Calculations on a (11-20)-oriented Ca₂AsI surface [R-3m] (10.8 Å film) with DFT-HSE06 yield a VBM depth below vacuum of 4.18 eV.